DFT results

dissociative ionization of gaseous GeH3(SH) into GeH2(SH) + H⁺ + 2 e⁻ by electron impact was studied in CCSD(T)//ωB97X-D3(BJ) (remark: not checked against measurements), where its reaction threshold energy from thermochemistry at 0 K equals 17.08 eV.
The etch step (*O)2(*S)SiF + HF(g) + H2O(g) → (*O)2SiF2 + *SH + H2O(g) (HF breaking the Si-S back bond, with H2O as the proton's relay; S in place of one of the site's O neighbours) on (101)-oriented α-cristobalite SiO2 with 4.9 single surface silanol groups per square nanometer (1.63 nm² cell) was studied in r2SCAN+rVV10, where its lower limit of the transition-state imaginary vibrational frequency equals 288 cm-1.